With rVV10, we obtain for C10H14O4Pt (P-1) (at 3 GPa) a lowest optical phonon at the zone centre (negative if imaginary) of 86.93 cm⁻¹.
Calculations on La2In2Ge2O (I4/mmm) with SevenNet-0 (machine-learned potential) yield a lowest optical phonon at the zone centre (negative if imaginary) of 15.85 cm⁻¹.
With BEEF-vdW, we obtain for NaSrGeNbO6 (F-43m) a lowest optical phonon at the zone centre (negative if imaginary) of -83.13 cm⁻¹.
Calculations on SrCuCl4 (I4/mcm) with SevenNet-0 (machine-learned potential) yield a lowest optical phonon at the zone centre (negative if imaginary) of 57.04 cm⁻¹.
Calculations on TaMo2N3 (R32) with PET-MAD-S 1.6 (machine-learned potential) yield a lowest optical phonon at the zone centre (negative if imaginary) of 168.1 cm⁻¹.
Calculations on Ag3CuAl4 (Pmmm) with EAM (force field) yield a lowest optical phonon at the zone centre (negative if imaginary) of 90.59 cm⁻¹.
With MACE-MPA-0 (machine-learned potential), we obtain for Pb₂TiSnO₆ (Fm3̄m) a lowest optical phonon at the zone centre (negative if imaginary) of -142.5 cm⁻¹.
With PET-OMat-S (machine-learned potential), we obtain for MnFeCo6 (Cmmm) a lowest optical phonon at the zone centre (negative if imaginary) of 152.5 cm⁻¹.
With HSE06+D3, we obtain for selenium hexafluoride (Im3̄m) (at a pressure of 6 GPa) a lowest optical phonon at the zone centre (negative if imaginary) of -97.77 cm⁻¹.
Calculations on V2TaIr9 (P4/mmm) with PBEsol yield a lowest optical phonon at the zone centre (negative if imaginary) of 89.40 cm⁻¹.
With HSE06, we obtain for Zn₂HfZrN₄ (P2/m) a lowest optical phonon at the zone centre (negative if imaginary) of 55.39 cm⁻¹.
Calculations on Co₃Pt₂Si₅ (C2/m) with MACE-MPA-0 (machine-learned potential) yield a lowest optical phonon at the zone centre (negative if imaginary) of -76.64 cm⁻¹.